DFT results

r²SCAN+rVV10 gives substitutional Y on the Hf site with a paired O vacancy at the 180° domain boundary on the (100) plane in polar Pca2₁ HfO2 (with the tetragonal pattern reversed and the polar layers in register, charge +1, defect at (0, 0, 0) and (0.25, -0.25, 0.25) of the non-polar parent's cell, 3-fold O site, one defect per 51 Å² of wall) (remark: not checked against measurements; the defect changes its form as the wall passes; uncorrected for its images' field, which can attract the wall) an absolute value of the defect energy difference between the two domains of 0.014 eV.

PBEsol ΔSCF on r²SCAN+rVV10 geometries predicts that a surface Al atom (bonded to 6 Ru and 3 Al, and to O of the adsorbate; level with the adsorbate-free surface's top heavy atom; one of 2 alike) beside intact adsorbed acetone on pristine RuAl (110) facet (coverage 1.00 per nm²) (remark: its lab check passed, but had no case like this; its calibration, in a metal, may not carry over) has an EB(Al 2p3/2) (EF = 0, calibrated to one experimental line) of 72.30 eV.

PBE0-D3(BJ)//ωB97X-D3(BJ) predicts that the gas-phase ion-pair formation e⁻ + AuMe(PMe3) → AuMe⁻ + PMe3⁺ + e⁻ (remark: not checked against measurements) has a thermodynamic energy threshold E_thr at 0 K of 9.03 eV.

PBE0-D3(BJ) predicts that the gas-phase reaction YCp2(NMe2) → YCp2 + NMe2 (remark: not checked against measurements) has an enthalpy of bond dissociation at 298 K of 337.8 kJ/mol and a molar reaction entropy Δ_rS_m at 298 K and 1 bar of 201 J/(mol K).

ωB97X-D3(BJ) gives gaseous Ni(PH3)⁻ (doublet, anion of: (phosphine)nickel) a Hirshfeld charge on Ni of -0.76 e, a Hirshfeld charge of the phosphine ligand of -0.24 e, an integrated spin density on the Ni atom (Hirshfeld partitioning) of 1.02 and a Hirshfeld spin population on the PH₃ ligand of -0.02.

r²SCAN with HSE06 band edges gives a zirconium dopant on a silicon site (ZrSi) in 4H-carborundum in #186 (on the 2a site with 4 C neighbours at a mean 1.88 Å, with the pure elements as reservoirs) (remark: not checked against measurements) a defect formation energy E^f for a mid-gap Fermi level of 1.85 eV and an energetically most favorable charge state, Fermi level halfway between VBM and CBM of 0.00 e.

r2SCAN gives Pd on Al's site in wurtzite AlN in P63mc (in its lowest form at each charge) (remark: not checked against measurements) a P_min (q = 0), lowest principal value of the elastic dipole tensor Pij (P > 0 for expansion) of 9.1 eV, a middle principal value of the elastic dipole tensor Pij at q = 0 (positive = expands the crystal) of 9.1 eV and a largest principal value of the elastic dipole tensor in charge state 0 (positive for lattice expansion) of 10.0 eV.

r²SCAN-D4//ωB97X-D3(BJ) predicts that dissociative electron attachment to gas-phase SnCl3(NCO) yielding Cl⁻ and SnCl2(NCO) (remark: not checked against measurements) has a thermodynamic energy threshold E_thr at 0 K of -0.09 eV.

r²SCAN+rVV10 on r²SCAN geometries predicts that one impact of a neutral 15 eV Ar atom on rearranged form of amorphous SiO2 with F (incident along the normal, on a line that passes 0.56 Å from F 1.4 Å below the top and 0.92 Å from Si 2.3 Å below the top, slab at 0 K, at the moment of the greatest force on the projectile) (remark: not checked against measurements; one trajectory, not a mean; a learned potential made the glass) has a PE vs. resting slab + distant projectile of 5.32 eV.

HSE06-D3(BJ)//r²SCAN+rVV10 predicts that the reaction O-H* + WCl5 → O-WCl4* + HCl on Cu2O(100) with a bridging OH density of 5.6 nm⁻², as a model of the native oxide on Cu (1.43 nm² cell) (remark: r2SCAN+rVV10 missed its lab check on barriers; a lower, reacted state exists; an electron probably moves on adsorption; includes a rearrangement of the surface; its electronic state is in doubt) has a transition-state energy relative to the adsorbed state of 0.58 eV.

r²SCAN+rVV10 gives Hf-substituted anatase TiO2 (1 Hf on Ti sites per 8 formula units) ((101) film at +2% biaxial strain, space group P1) (remark: not checked against measurements) a strain energy E_strain relative to the zero-stress cell of 25.0 meV per formula unit and a mean in-plane stress σ∥ (tension positive) of 5.5 GPa.

r²SCAN+rVV10 predicts that a polar o-phase (Pca21) Hf0.5Zr0.5O2 (001) film with 6 layers of metal ions and vacuum on both sides (polar axis c, Hf and Zr in alternate planes, 1×2 cell, with 1 × (OH⁻ added on the positive face and H⁺ added on the negative face) per 53 Å² cell) (remark: not checked against measurements) has an average cation–OH bond length for 2-fold coordinated OH on the negative polar surface of 2.19 Å and an average QTAIM charge of OH with 2 cation neighbors at the surface with negative polarization charge of -0.70 e.